{"compound": "CdTe", "system": "(110) face, 6.9 Å film", "method": "GGA-PBEsol", "electron affinity (EA) [eV]": 3.73, "experiment": "CdTe (F-43m): electron affinity = 4.5 eV (300 K)"}
{"compound": "BiSbSeTe₂", "system": "Zn on the Sb site (Zn_Sb) in a sheet, 25% Zn", "method": "r2SCAN+D3(BJ)", "remark": "doubtful: the moment doesn't fit the electron count, so bands are partly filled on this k-mesh", "net spin magnetisation per cell [Bohr magnetons]": 0.786, "largest single-site spin moment (m_max) [Bohr magnetons]": 0.058}
{"compound": "monoclinic TiMo", "space_group": "C2/m", "system": "(110) face, 9.8 Å film", "method": "LDA", "mean nearest-neighbor separation [angstrom]": 2.540, "slab thickness between the outermost nuclei [angstrom]": 8.434, "minimum interatomic distance [angstrom]": 2.450}
{"compound": "marcasite-type FeSe₂", "space_group": "Pnnm", "system": "(010) face, 8.7 Å film", "method": "GGA-PBEsol", "remark": "doubtful", "electron work function [eV]": 4.93}
{"compound": "rhombohedral Al₂CTe", "space_group": "R3m", "method": "SevenNet-0 (machine-learned potential)", "Voigt–Reuss–Hill shear modulus [GPa]": 18.67, "VRH-averaged elastic modulus E [GPa]": 46.82, "C11 [GPa]": 98.63, "C12 [GPa]": 33.28, "C13 [GPa]": 12.68, "C33 [GPa]": 29.00}
{"compound": "rhombohedral GeCrTe₃", "space_group": "R3̄", "system": "sheet, 1 layer", "method": "PBE+D3(BJ)", "mean nearest-neighbor separation [angstrom]": 2.593, "out-of-plane distance between the outermost atoms [angstrom]": 3.454, "lattice parameter along the a axis [angstrom]": 6.795}
{"compound": "Zr2Ir", "space_group": "I4/mcm", "system": "Ag substituting for Ir, 1 in 8", "method": "r²SCAN", "lattice parameter along the a axis [angstrom]": 6.550, "lattice constant c [angstrom]": 5.707, "average distance from the dopant site to its 10 nearest neighbors [angstrom]": 2.875, "change in cell volume per atom [%]": -0.030}
{"compound": "trigonal CdZn₂Te₃", "space_group": "P3m1", "system": "(112̄0) face, 6.7 Å film", "method": "HSE06@PBE", "electron affinity (EA) [eV]": 3.42}